Computed values

| compound | space group | method | magnitude of the Yb spin magnetic moment with spin-orbit coupling [μB] |
|---|---|---|---|
| As2 Ca1 Li4 P2 Yb2 | No. 71 | r2SCAN meta-GGA | 0.13 |